Computed values

BEEF-vdW gives Ga_As in Y₄SbAsSe₂ [P2/m] (1 in 4) (remark: doubtful: it includes the strain energy of another functional's geometry) an energy of substitution of 1.8 eV.
DFT-PBEsol predicts that the In-Sn-Bi compound In₂SnBi₂ [C2/m] has a unit cell dimension a of 9.506 angstrom, a lattice parameter b of 5.592 angstrom and a lattice constant c of 11.43 angstrom.
DFT-HSE06 gives Pb substituting for Tl (site 1 of 2) in Tl6SBr4 [P4/mnc] (1 in 24) (remark: doubtful) a total spin moment per cell of 1 μ_B.
PBEsol+DMFT gives the (110) surface of RhPtGe [F-43m] (4.1 Å film) a maximum dynamically screened moment of a d shell in the paramagnetic state of 0.216 μ_B, a largest instantaneous d-shell moment m_inst of 1.221 μ_B and a quasiparticle mass renormalization of 1.214.